Simulation summary

HSE12s gives Ti6HfSiC4 (No. 187) a calculated band gap of 0.0 eV.
HSE12s predicts that AlGaSe5 (No. 82) (under 2 GPa) has a calculated band gap of 2.4 eV.
GGA-PBEsol gives BaMgO2 (P4/nmm) (at 8 GPa) a calculated band gap of 2.7 eV.
QSGW predicts that Zr2CN4 (No. 164) has a calculated band gap of 3.5 eV.